DFT results

1. Mn₂Sn₃O₈ (C2/m, no. 12), P(O) (next to 3 Sn), 1 in 16: HSE06 hybrid DFT (remark: doubtful) theoretical widest DOS gap near the Fermi level E_F 1.624 eV
2. SnGe₄S₃Te₂(112̄0) surface (R3m, no. 160), 6.0 Å film: DFT (PBEsol) theoretical E_g 0.49 eV
3. YInBi₂, thin (110)-oriented layer, about 9 Å thick, with Lu for the outermost Y: r2SCAN meta-GGA (remark: doubtful) DOS within ~0.2 eV of E_F 0.433 states/eV per atom
4. ordered Sb₂Se₀.₅Te₂.₅ (R3m, no. 160), As(Te) (site 2 of 5), 20% As: r²SCAN+D3(BJ) cell parameter a 4.152 Å, c-axis lattice parameter 59.04 Å, mean dopant-site bond length (CN = 3) 2.763 Å, lattice volume change on a per-atom basis -7.091 %